Simulation summary

crystal  space group  case  method  EA [eV]
HgZn4Te5  I-4m2  (100) surface, 8.7 Å film  HSEsol  3.58